Computed values

According to DFT (r2SCAN), dissolved Bi in Ir [Fm-3m] (remark: this method missed its lab check on differences between solutes) has an equilibrium E_a for diffusion via vacancies, from the ground-state site of 3.47 eV.